{"formula": "Tl2NiMnO6", "sg": "R3", "xc": "r2SCAN+U", "remark": "the magnetic order is undecided", "net magnetic moment μ [μ_B/atom]": 0.10}
{"formula": "marcasite FeS2", "sg": "Pnnm", "xc": "DFT-r2SCAN", "net magnetic moment μ [μ_B/atom]": 0.00}
{"formula": "cubic InGe7", "sg": "P-43m, cubic", "xc": "DFT-r2SCAN", "net magnetic moment μ [μ_B/atom]": 0.00}
{"formula": "A15 Ta3Ge", "sg": "Pm-3n, cubic", "xc": "r2SCAN+rVV10", "net magnetic moment μ [μ_B/atom]": 0.00}
{"formula": "rhombohedral Ca2La3N3H4", "sg": "R-3m, rhombohedral", "xc": "DFT-r2SCAN", "remark": "the magnetic order is undecided", "net magnetic moment μ [μ_B/atom]": 0.03}
{"formula": "tetragonal BaHg2Tl6", "sg": "P4/mmm, tetragonal", "xc": "r2SCAN+rVV10", "net magnetic moment μ [μ_B/atom]": 0.00}
{"formula": "Pb2MgF6", "sg": "P-3m1", "xc": "r2SCAN+rVV10", "net magnetic moment μ [μ_B/atom]": 0.00}
{"formula": "cubic PtCu3Be4", "sg": "Im-3m, cubic", "xc": "DFT-r2SCAN", "net magnetic moment μ [μ_B/atom]": 0.00}
{"formula": "orthorhombic AgCuZrSe3", "sg": "Pmma, orthorhombic", "xc": "DFT-r2SCAN", "net magnetic moment μ [μ_B/atom]": 0.00}
{"formula": "orthorhombic BaB2Se6", "sg": "Cmce, orthorhombic", "xc": "r2SCAN+rVV10", "net magnetic moment μ [μ_B/atom]": 0.00}
{"formula": "tetragonal MgHfAl2", "sg": "P4/mmm, tetragonal", "xc": "DFT-r2SCAN", "net magnetic moment μ [μ_B/atom]": 0.00}
{"formula": "rhombohedral Li3PS4", "sg": "R3m, rhombohedral", "xc": "DFT-r2SCAN", "net magnetic moment μ [μ_B/atom]": 0.00}